- the reaction cyclo[C(C)CCCCHCH]* → CC(C)CHCHCC* on Ru(10-15): harmonic transition-state theory on RPBE//rev-vdW-DF2 log10 of the forward rate constant in s⁻¹ at 200 °C 6.2, log10 of the forward rate constant in s⁻¹ at 300 °C 7.5, log10 of the forward rate constant in s⁻¹ at 400 °C 8.4, lg(k_rev/s⁻¹) at 300 °C -0.8
- reaction Ni(EtCp)* + H* → Ni* + EtCpH* on Al/Ni-terminated NiAl(110), EtCpH: 1-ethylcyclopentadiene: harmonic transition-state theory on rev-vdW-DF2 (remark: this method missed its lab check on barriers; only an estimate, as no saddle converged) log10 of the forward rate constant in s⁻¹ at 200 °C, per site at unit coverages -10.4, log10 of the forward rate constant in s⁻¹ at 300 °C, per site at unit coverages -6.4, log10 of the forward rate constant in s⁻¹ at 400 °C, per site at unit coverages -3.6, log10(k_rev/s⁻¹) at 300 °C, per site at unit coverages 8.8
- decomposition of the AlH adsorbate to Al and H adatoms on tungsten (110): harmonic transition-state theory on RPBE//rev-vdW-DF2 log10 of the forward rate constant in s⁻¹ at 200 °C 12.6, log10 of the forward rate constant in s⁻¹ at 300 °C 12.6, log10 of the forward rate constant in s⁻¹ at 400 °C 12.7, log10(k_rev/s⁻¹) at 300 °C, per site at unit coverages 10.0
- the reaction N2H4* + Br* → NH2NH* + HBr* on Mo(321): harmonic transition-state theory on rev-vdW-DF2 (remark: this method missed its lab check on barriers; a lower path, on which other bonds change too, may exist) log10 of the forward rate constant in s⁻¹ at 200 °C, per site at unit coverages -6.6, log10 of the forward rate constant in s⁻¹ at 300 °C, per site at unit coverages -3.1, log10 of the forward rate constant in s⁻¹ at 400 °C, per site at unit coverages -0.7, log10(k_rev/s⁻¹) at 300 °C, per site at unit coverages 9.6